La₂FeSnO₆ (space group R3̄, rhombohedral), Y_La, on 1 of 6 sublattice sites; HSE06 (remark: not the ground state); calculated gap between filled and empty levels: 2.697 eV; net spin moment of the cell: 12 μB; largest spin moment on one atom: 3.622 μB